Relaxed structures from a DFT study of Sn on Si's site at the Si core of the Frank partial of vacancy type in SiC (P63mc)

They can include metastable forms and reference structures, such as a clean host or a free molecule. Learned potentials proposed many of the starting structures, and made any amorphous part.

The defect in the dipole's cell (C360Si359Sn, charge +2), relaxed in r2SCAN:
720
Lattice="15.9459 -19.0004 0.0069 16.0182 19.0004 0.1043 0 0 12.3107" pbc="T T T"
Si 19.469 -8.439 0.049
C 21.25 -8.999 0.052
C 19.475 -6.552 0.072
C 14.193 -6.487 0.051
Si 15.979 -5.932 0.069
Si 21.226 -5.877 0.072
C 16.026 -4.061 0.106
C 21.24 -4.013 0.092
C 10.707 -3.706 0.071
Si 17.788 -3.442 0.111
Si 12.548 -3.339 0.106
Si 21.305 -0.923 0.122
C 8.992 2.871 0.118
Si 21.251 3.991 0.143
C 10.691 5.607 0.116
Si 7.117 5.748 0.065
C 16.012 5.93 0.124
C 21.279 5.85 0.106
Si 12.462 6.377 0.119
Si 17.772 6.572 0.115
C 7.127 7.652 0.064
C 12.469 8.255 0.097
C 17.769 8.464 0.09
Si 10.661 8.679 0.087
Si 15.993 9.079 0.091
C 10.662 10.563 0.065
C 17.864 -1.567 0.15
C 12.687 -1.512 0.19
Si 10.984 -0.871 0.248
Si 16.127 -0.936 0.163
C 16.126 0.929 0.194
Si 14.392 1.552 0.208
Si 19.532 1.552 0.217
C 14.296 3.41 0.163
C 19.496 3.42 0.155
Si 10.741 3.754 0.154
Si 16.035 4.058 0.153
C 11.045 0.916 0.294
C 21.274 0.908 0.293
Si 9.237 1.046 0.398
Si 6.332 0.247 1.221
C 4.492 -0.355 1.348
C 25.411 0.675 1.327
C 7.996 -3.323 1.401
C 2.628 -2.9 1.443
Si 4.455 -2.309 1.417
Si 0.795 0.329 1.425
C 16.789 -16.749 1.468
C 18.62 -14.198 1.519
C 13.248 -14.017 1.5
Si 15.043 -13.475 1.512
Si 20.406 -13.517 1.546
C 15.047 -11.562 1.543
C 9.732 -11.091 1.518
Si 13.289 -10.816 1.536
C 7.944 -8.384 1.5
Si 11.514 -8.145 1.539
C 6.163 -5.674 1.475
Si 7.968 -5.231 1.459
C 30.903 -0.301 1.536
Si 27.279 0.59 1.474
C 6.35 2.287 1.475
Si 2.665 2.883 1.468
C 20.402 -11.59 1.574
Si 18.607 -10.997 1.561
C 18.596 -9.099 1.581
C 13.266 -8.926 1.555
C 23.922 -8.751 1.601
Si 16.828 -8.458 1.577
Si 22.115 -8.312 1.596
C 16.84 -6.569 1.605
C 22.112 -6.441 1.611
C 11.518 -6.262 1.557
Si 18.605 -5.942 1.615
Si 13.338 -5.833 1.593
Si 23.856 -5.721 1.601
C 18.641 -4.068 1.644
C 13.394 -3.982 1.64
C 23.833 -3.877 1.6
Si 20.39 -3.415 1.644
Si 25.551 -3.117 1.596
Si 9.812 -3.02 1.614
C 29.112 -2.929 1.566
Sn 24.201 -1.033 1.573
C 27.409 2.57 1.564
Si 29.22 3.058 1.575
Si 8.037 3.315 1.63
Si 23.88 3.815 1.572
C 8.03 5.218 1.617
C 23.935 5.655 1.588
Si 25.758 6.015 1.599
Si 9.779 6.099 1.646
Si 20.416 6.509 1.642
C 9.797 7.981 1.628
Si 7.981 8.37 1.606
C 15.124 8.424 1.634
C 20.418 8.391 1.621
Si 23.994 8.727 1.607
Si 13.331 8.941 1.631
Si 18.656 9.078 1.625
C 13.319 10.843 1.608
C 18.641 10.977 1.606
Si 11.511 11.291 1.602
Si 22.2 11.414 1.601
Si 16.858 11.634 1.603
C 11.493 13.215 1.59
C 16.841 13.557 1.582
Si 13.221 14.089 1.581
Si 18.638 14.173 1.575
Si 14.979 16.759 1.554
Si 15.179 -3.42 1.651
C 15.272 -1.555 1.699
C 20.483 -1.551 1.684
Si 13.55 -0.916 1.726
Si 18.721 -0.942 1.694
Si 16.96 1.562 1.732
C 11.682 3.322 1.705
C 16.899 3.438 1.695
C 22.103 3.351 1.687
Si 13.415 3.993 1.697
Si 18.644 4.057 1.69
C 13.374 5.842 1.663
C 18.643 5.931 1.657
Si 15.129 6.538 1.658
C 9.933 -1.182 1.818
C 13.569 0.926 1.757
C 18.7 0.924 1.75
Si 11.835 1.511 1.808
Si 22.149 1.507 1.863
C 8.763 -0.102 2.065
C 7.302 -0.57 2.578
Si 7.176 -2.524 2.894
Si 3.561 0.311 2.92
Si 24.572 1.329 2.859
C 14.054 -16.682 3.005
Si 15.883 -16.09 3.014
C 15.919 -14.167 3.047
Si 12.391 -13.286 3.044
Si 8.846 -7.85 3.039
C 8.832 -5.95 3.016
Si 5.31 -4.951 3.006
C 5.344 -3.003 2.966
C 1.722 -0.322 2.955
C 28.083 -0.253 3.04
C 3.589 2.24 2.999
Si 5.4 2.914 3.024
Si 17.716 -13.552 3.062
C 17.719 -11.636 3.094
C 12.386 -11.377 3.07
Si 15.944 -10.966 3.088
Si 21.263 -10.887 3.121
Si 10.639 -10.564 3.06
C 15.935 -9.072 3.11
C 21.25 -9 3.13
C 10.6 -8.673 3.071
Si 14.178 -8.365 3.102
Si 19.469 -8.44 3.127
Si 24.795 -8.05 3.141
C 14.193 -6.487 3.129
C 24.794 -6.174 3.139
Si 15.979 -5.932 3.147
Si 10.66 -5.575 3.096
Si 26.52 -5.299 3.147
C 10.706 -3.706 3.149
C 26.499 -3.339 3.146
Si 28.175 -2.321 3.101
Si 29.981 0.367 3.075
C 24.703 3.133 3.105
Si 26.57 3.349 3.114
C 5.385 4.871 3.078
C 26.606 5.261 3.136
Si 7.117 5.748 3.143
Si 23.076 6.336 3.14
C 7.127 7.652 3.142
C 23.077 8.208 3.145
C 10.662 10.563 3.144
C 21.303 10.848 3.142
C 15.974 10.983 3.146
Si 14.176 11.552 3.143
Si 19.537 11.586 3.14
C 14.147 13.496 3.123
C 19.527 13.508 3.118
Si 15.93 14.189 3.118
C 15.905 16.12 3.096
Si 17.729 16.752 3.084
C 19.474 -6.554 3.151
Si 21.225 -5.881 3.157
C 16.026 -4.061 3.184
C 21.237 -4.019 3.179
Si 17.788 -3.442 3.19
Si 22.967 -3.354 3.178
Si 12.548 -3.339 3.183
C 17.866 -1.567 3.23
Si 16.128 -0.937 3.24
C 8.992 2.871 3.195
C 14.296 3.41 3.24
C 19.497 3.421 3.233
Si 10.741 3.754 3.231
Si 21.253 3.99 3.226
Si 16.036 4.058 3.23
C 10.691 5.607 3.193
C 21.28 5.849 3.182
C 16.012 5.93 3.2
Si 12.462 6.377 3.197
Si 17.772 6.572 3.192
C 12.469 8.255 3.174
C 17.769 8.464 3.168
Si 10.661 8.679 3.165
Si 21.321 8.958 3.155
Si 15.993 9.079 3.168
C 12.687 -1.512 3.267
C 23.052 -1.493 3.281
Si 10.984 -0.871 3.326
Si 21.306 -0.925 3.258
C 16.127 0.929 3.271
Si 14.393 1.552 3.285
Si 19.541 1.553 3.298
C 11.045 0.916 3.372
C 21.29 0.91 3.379
Si 9.237 1.046 3.476
Si 6.332 0.247 4.299
C 4.491 -0.356 4.426
C 25.27 0.448 4.427
C 16.788 -16.75 4.547
Si 7.968 -5.231 4.537
C 7.996 -3.323 4.478
C 2.628 -2.9 4.521
Si 4.454 -2.309 4.494
Si 0.794 0.328 4.504
Si 2.665 2.882 4.547
C 18.62 -14.199 4.597
C 13.236 -14.033 4.577
Si 15.035 -13.484 4.59
Si 20.406 -13.517 4.624
C 15.043 -11.567 4.62
C 9.732 -11.092 4.596
Si 18.607 -10.997 4.64
Si 13.287 -10.818 4.615
C 13.265 -8.927 4.633
C 7.944 -8.384 4.577
Si 11.514 -8.146 4.617
C 11.518 -6.263 4.635
C 6.163 -5.674 4.553
C 29.112 -2.929 4.644
C 30.901 -0.302 4.616
Si 27.204 0.535 4.56
C 6.35 2.287 4.553
C 27.371 2.525 4.64
Si 14.977 16.758 4.632
C 20.402 -11.59 4.652
C 18.596 -9.099 4.66
C 23.924 -8.752 4.679
Si 16.828 -8.458 4.656
Si 22.115 -8.314 4.676
C 16.84 -6.569 4.683
C 22.115 -6.446 4.691
Si 18.604 -5.943 4.694
Si 13.338 -5.833 4.67
Si 23.864 -5.733 4.691
C 18.636 -4.069 4.724
C 13.394 -3.982 4.718
C 23.849 -3.917 4.693
Si 15.179 -3.42 4.729
Si 20.382 -3.413 4.728
Si 9.811 -3.02 4.691
Si 25.488 -2.989 4.687
Si 24.204 -1.11 4.675
Si 29.196 3.033 4.653
Si 8.037 3.315 4.707
Si 23.876 3.818 4.669
C 8.03 5.218 4.695
C 23.934 5.658 4.669
C 13.374 5.842 4.74
C 18.643 5.931 4.735
Si 25.756 6.013 4.682
Si 9.779 6.099 4.724
Si 15.129 6.537 4.735
Si 20.416 6.509 4.72
C 9.798 7.98 4.706
Si 7.982 8.37 4.684
C 15.125 8.423 4.712
C 20.418 8.391 4.698
Si 23.994 8.727 4.686
Si 13.332 8.94 4.709
Si 18.656 9.077 4.702
C 13.321 10.841 4.686
C 18.641 10.977 4.683
Si 11.513 11.289 4.683
Si 22.2 11.414 4.679
Si 16.858 11.633 4.681
C 11.499 13.209 4.673
C 16.84 13.557 4.66
Si 13.221 14.089 4.659
Si 18.638 14.173 4.653
C 15.272 -1.555 4.777
C 20.455 -1.551 4.782
Si 13.549 -0.915 4.804
Si 18.709 -0.94 4.781
C 13.569 0.926 4.834
C 18.699 0.926 4.827
Si 16.96 1.564 4.809
C 11.682 3.322 4.782
C 16.898 3.439 4.773
C 22.097 3.358 4.768
Si 13.416 3.993 4.774
Si 18.644 4.056 4.768
C 9.933 -1.182 4.895
Si 11.835 1.511 4.886
Si 22.171 1.513 4.963
C 8.762 -0.102 5.142
C 7.302 -0.57 5.656
Si 24.482 1.28 5.913
C 5.344 -3.003 6.043
Si 7.176 -2.524 5.972
C 1.721 -0.323 6.032
Si 3.561 0.31 5.997
C 14.044 -16.689 6.082
Si 15.876 -16.094 6.091
C 15.915 -14.171 6.124
Si 17.713 -13.554 6.14
Si 12.385 -13.293 6.122
C 12.384 -11.381 6.148
Si 10.638 -10.565 6.138
C 10.6 -8.674 6.149
Si 8.847 -7.85 6.116
C 8.832 -5.95 6.094
Si 5.31 -4.951 6.084
C 28.065 -0.268 6.118
C 3.588 2.239 6.077
Si 5.4 2.914 6.102
C 17.717 -11.637 6.171
Si 15.942 -10.968 6.165
Si 21.263 -10.888 6.2
C 15.934 -9.074 6.187
C 21.251 -9.001 6.209
Si 14.177 -8.366 6.179
Si 19.471 -8.438 6.205
Si 24.8 -8.053 6.222
C 19.478 -6.55 6.229
C 14.193 -6.487 6.207
C 24.804 -6.184 6.222
Si 15.978 -5.932 6.225
Si 21.232 -5.873 6.233
Si 10.66 -5.575 6.174
Si 26.521 -5.277 6.218
C 10.706 -3.706 6.227
Si 22.986 -3.329 6.225
C 26.496 -3.344 6.21
Si 28.161 -2.333 6.18
C 23.144 -1.431 6.22
Si 29.968 0.36 6.151
C 24.702 3.096 6.174
Si 26.548 3.331 6.191
C 5.385 4.87 6.156
C 26.603 5.251 6.213
Si 7.117 5.747 6.221
Si 23.074 6.337 6.219
C 7.127 7.651 6.22
C 23.076 8.209 6.223
C 17.769 8.464 6.245
Si 10.663 8.677 6.243
Si 21.32 8.958 6.233
Si 15.993 9.079 6.246
C 10.665 10.557 6.222
C 21.302 10.848 6.22
C 15.975 10.982 6.224
Si 14.176 11.552 6.221
Si 19.537 11.586 6.218
C 14.147 13.495 6.2
C 19.527 13.508 6.196
Si 15.93 14.188 6.195
C 15.904 16.119 6.173
Si 17.728 16.751 6.161
C 16.024 -4.061 6.262
C 21.248 -4.005 6.253
Si 17.785 -3.441 6.269
Si 12.547 -3.339 6.261
C 17.857 -1.567 6.311
C 12.686 -1.512 6.344
Si 16.123 -0.936 6.32
Si 21.346 -0.919 6.314
C 16.126 0.929 6.348
C 8.992 2.871 6.273
C 14.296 3.41 6.318
C 19.494 3.421 6.311
Si 10.741 3.754 6.309
Si 21.249 3.992 6.303
Si 16.035 4.058 6.308
C 10.691 5.607 6.271
C 16.012 5.93 6.278
C 21.277 5.852 6.261
Si 12.463 6.376 6.274
Si 17.772 6.572 6.27
C 12.471 8.252 6.252
Si 10.983 -0.871 6.403
C 11.045 0.916 6.449
Si 14.392 1.552 6.363
Si 19.539 1.551 6.378
C 21.277 0.912 6.458
Si 9.237 1.046 6.553
Si 6.332 0.247 7.376
C 4.492 -0.356 7.504
C 25.259 0.456 7.498
C 16.785 -16.751 7.624
C 6.163 -5.674 7.63
Si 7.968 -5.231 7.614
C 7.996 -3.323 7.556
C 2.628 -2.9 7.598
Si 4.454 -2.309 7.572
Si 0.791 0.327 7.58
Si 27.19 0.534 7.633
C 6.35 2.287 7.63
Si 2.663 2.881 7.624
C 18.619 -14.2 7.674
C 13.234 -14.036 7.655
Si 15.033 -13.486 7.668
Si 20.405 -13.517 7.702
C 15.042 -11.569 7.698
C 20.401 -11.591 7.729
C 9.731 -11.095 7.673
Si 18.606 -10.997 7.717
Si 13.286 -10.82 7.692
C 18.597 -9.098 7.737
C 13.265 -8.928 7.71
Si 16.828 -8.458 7.733
C 7.944 -8.383 7.655
Si 11.513 -8.146 7.694
C 11.517 -6.263 7.713
Si 13.337 -5.833 7.748
Si 25.497 -2.983 7.75
C 29.111 -2.933 7.722
Si 24.225 -1.11 7.7
C 30.896 -0.304 7.692
C 27.367 2.522 7.718
Si 29.19 3.03 7.73
Si 23.878 3.806 7.733
C 23.933 5.65 7.743
C 11.498 13.21 7.746
C 16.841 13.557 7.738
Si 13.219 14.087 7.737
Si 18.637 14.173 7.73
Si 14.974 16.756 7.709
C 23.924 -8.755 7.757
Si 22.117 -8.312 7.752
C 16.841 -6.569 7.76
C 22.117 -6.444 7.767
Si 18.606 -5.941 7.77
Si 23.865 -5.724 7.758
C 18.64 -4.067 7.799
C 13.392 -3.983 7.796
C 23.847 -3.904 7.756
Si 15.177 -3.42 7.806
Si 20.388 -3.409 7.799
Si 9.811 -3.02 7.769
C 20.477 -1.548 7.84
Si 18.719 -0.94 7.85
Si 8.037 3.315 7.785
C 22.094 3.358 7.844
Si 18.643 4.056 7.845
C 8.03 5.218 7.773
C 13.374 5.841 7.818
C 18.642 5.931 7.813
Si 25.755 6.008 7.757
Si 9.78 6.098 7.802
Si 15.129 6.537 7.813
Si 20.415 6.51 7.797
C 9.798 7.979 7.784
Si 7.982 8.369 7.761
C 15.125 8.423 7.789
C 20.417 8.392 7.776
Si 23.994 8.728 7.763
Si 13.332 8.941 7.786
Si 18.655 9.078 7.78
C 13.321 10.841 7.763
C 18.641 10.977 7.761
Si 11.513 11.293 7.758
Si 22.2 11.414 7.756
Si 16.858 11.633 7.759
C 15.266 -1.555 7.854
Si 13.546 -0.915 7.881
C 13.568 0.926 7.912
C 18.695 0.926 7.906
Si 16.959 1.563 7.887
C 11.681 3.322 7.86
C 16.897 3.438 7.851
Si 13.415 3.992 7.852
C 9.933 -1.182 7.973
Si 11.834 1.511 7.963
Si 22.166 1.514 8.035
C 8.763 -0.102 8.22
C 7.302 -0.57 8.734
Si 7.176 -2.524 9.05
Si 24.478 1.281 8.977
C 5.344 -3.003 9.121
C 1.722 -0.323 9.108
Si 3.561 0.31 9.074
C 14.044 -16.689 9.159
Si 15.876 -16.094 9.168
C 15.915 -14.171 9.202
Si 17.713 -13.554 9.217
Si 12.384 -13.293 9.199
C 17.717 -11.637 9.248
C 12.384 -11.381 9.226
Si 15.942 -10.968 9.242
Si 10.638 -10.565 9.215
C 10.6 -8.674 9.226
Si 8.847 -7.85 9.194
C 8.832 -5.95 9.172
Si 5.31 -4.951 9.161
C 23.144 -1.43 9.24
C 28.064 -0.268 9.194
Si 29.967 0.36 9.226
C 3.588 2.239 9.153
Si 5.4 2.914 9.179
C 24.7 3.096 9.248
C 5.385 4.87 9.233
Si 17.728 16.751 9.238
Si 21.263 -10.888 9.276
C 15.934 -9.074 9.264
C 21.251 -9.001 9.285
Si 14.177 -8.365 9.256
Si 19.471 -8.438 9.282
Si 24.8 -8.051 9.295
C 14.193 -6.487 9.284
C 19.478 -6.55 9.305
C 24.803 -6.182 9.293
Si 15.978 -5.932 9.302
Si 21.232 -5.872 9.307
Si 10.66 -5.575 9.251
Si 26.52 -5.275 9.288
C 16.023 -4.061 9.339
C 21.248 -4.005 9.328
C 10.706 -3.706 9.305
Si 17.785 -3.441 9.343
Si 12.547 -3.339 9.339
Si 22.986 -3.327 9.285
C 26.494 -3.342 9.285
Si 28.161 -2.331 9.255
Si 26.547 3.331 9.266
C 26.603 5.251 9.291
C 10.691 5.607 9.349
Si 7.117 5.747 9.298
C 21.277 5.852 9.338
Si 23.074 6.338 9.291
Si 17.772 6.572 9.348
C 7.127 7.651 9.297
C 23.076 8.21 9.299
C 12.471 8.253 9.33
C 17.769 8.464 9.323
Si 10.663 8.677 9.32
Si 21.32 8.958 9.31
Si 15.993 9.079 9.324
C 10.665 10.558 9.298
C 21.302 10.848 9.298
C 15.975 10.982 9.302
Si 14.176 11.552 9.297
Si 19.537 11.586 9.296
C 14.148 13.495 9.278
C 19.527 13.508 9.274
Si 15.93 14.188 9.273
C 15.905 16.119 9.25
C 17.855 -1.568 9.378
C 12.686 -1.512 9.423
Si 16.122 -0.936 9.393
Si 21.346 -0.92 9.378
C 16.123 0.929 9.426
Si 14.391 1.552 9.441
C 8.992 2.871 9.351
C 14.295 3.41 9.396
C 19.494 3.42 9.389
Si 10.741 3.754 9.387
Si 21.249 3.993 9.377
Si 16.035 4.058 9.386
C 16.012 5.93 9.356
Si 12.463 6.377 9.352
Si 10.983 -0.871 9.481
C 11.045 0.916 9.527
C 21.277 0.911 9.536
Si 19.538 1.55 9.454
Si 9.237 1.046 9.631
Si 6.332 0.247 10.454
C 7.996 -3.323 10.634
Si 4.454 -2.309 10.649
C 4.492 -0.356 10.581
C 25.262 0.455 10.57
C 16.788 -16.75 10.7
C 13.236 -14.033 10.733
Si 15.035 -13.484 10.745
C 7.944 -8.384 10.733
C 6.163 -5.674 10.708
Si 7.968 -5.231 10.692
C 2.628 -2.9 10.676
Si 24.203 -1.102 10.73
Si 0.794 0.328 10.656
Si 27.198 0.536 10.707
C 6.35 2.287 10.708
Si 2.665 2.882 10.7
C 18.62 -14.199 10.751
Si 20.406 -13.517 10.779
C 15.043 -11.567 10.776
C 20.402 -11.59 10.806
C 9.732 -11.092 10.75
Si 18.607 -10.997 10.794
Si 13.288 -10.818 10.768
C 18.596 -9.098 10.814
C 13.265 -8.927 10.787
C 23.923 -8.752 10.834
Si 16.827 -8.458 10.809
Si 22.115 -8.312 10.828
Si 11.514 -8.146 10.771
C 16.84 -6.569 10.837
C 22.115 -6.444 10.843
C 11.518 -6.263 10.79
Si 18.604 -5.942 10.846
Si 13.338 -5.833 10.825
Si 23.863 -5.728 10.826
C 23.847 -3.911 10.821
Si 9.811 -3.02 10.847
Si 25.486 -2.983 10.814
C 29.112 -2.93 10.799
C 30.903 -0.302 10.766
C 27.37 2.525 10.797
Si 29.195 3.032 10.807
Si 23.877 3.82 10.799
C 23.934 5.66 10.817
Si 25.757 6.013 10.832
Si 7.982 8.371 10.838
Si 23.994 8.727 10.84
C 13.32 10.841 10.841
C 18.641 10.977 10.839
Si 11.512 11.29 10.833
Si 22.2 11.414 10.834
Si 16.858 11.634 10.836
C 11.498 13.211 10.819
C 16.841 13.557 10.815
Si 13.221 14.089 10.813
Si 18.638 14.173 10.808
Si 14.977 16.758 10.785
C 18.636 -4.07 10.875
C 13.394 -3.982 10.873
Si 15.179 -3.42 10.884
Si 20.381 -3.413 10.87
C 15.272 -1.555 10.932
C 20.452 -1.551 10.898
Si 18.706 -0.94 10.918
Si 8.037 3.315 10.863
C 11.681 3.322 10.938
C 16.897 3.439 10.929
C 22.097 3.36 10.92
Si 13.415 3.993 10.93
Si 18.643 4.057 10.922
C 8.03 5.218 10.85
C 13.374 5.842 10.896
C 18.642 5.931 10.891
Si 9.779 6.099 10.879
Si 15.129 6.538 10.891
Si 20.416 6.51 10.875
C 9.798 7.98 10.861
C 15.125 8.423 10.867
C 20.418 8.391 10.854
Si 13.332 8.941 10.864
Si 18.656 9.078 10.858
Si 13.549 -0.915 10.96
C 13.569 0.926 10.99
C 18.691 0.926 10.981
Si 11.835 1.511 11.041
Si 16.956 1.564 10.964
C 9.933 -1.181 11.051
Si 22.166 1.517 11.107
C 8.762 -0.102 11.298
C 7.301 -0.57 11.811
Si 24.527 1.325 12.036
Si 7.176 -2.524 12.127
C 14.053 -16.683 12.236
Si 15.883 -16.09 12.244
C 8.832 -5.95 12.249
Si 5.31 -4.951 12.239
C 5.344 -3.002 12.198
C 23.056 -1.466 12.195
C 1.722 -0.322 12.187
Si 3.561 0.311 12.152
C 3.589 2.24 12.231
C 15.919 -14.167 12.279
Si 17.716 -13.552 12.294
Si 12.391 -13.285 12.276
C 17.719 -11.636 12.326
C 12.387 -11.375 12.303
Si 15.944 -10.966 12.319
Si 10.639 -10.563 12.292
C 15.935 -9.072 12.341
C 10.6 -8.673 12.304
Si 14.178 -8.365 12.334
Si 8.847 -7.85 12.272
Si 10.66 -5.574 12.329
Si 22.969 -3.339 12.337
C 26.497 -3.335 12.348
Si 28.176 -2.32 12.332
C 28.086 -0.258 12.268
Si 29.982 0.365 12.3
Si 5.4 2.914 12.257
C 24.709 3.134 12.317
Si 26.564 3.35 12.344
C 5.385 4.871 12.311
C 15.905 16.12 12.328
Si 17.729 16.752 12.316
Si 21.263 -10.887 12.354
Si 24.795 -8.05 12.374
C 24.794 -6.174 12.373
Si 26.519 -5.298 12.359
C 26.609 5.264 12.367
Si 23.075 6.337 12.37
C 23.077 8.209 12.378
Si 21.321 8.958 12.388
C 21.303 10.848 12.376
C 15.974 10.983 12.38
Si 14.176 11.552 12.375
Si 19.537 11.586 12.374
C 14.147 13.496 12.356
C 19.527 13.508 12.352
Si 15.93 14.189 12.351
